Cd4HgSe2Te3 in R3m by HSEsol → m_e* 0.07 m₀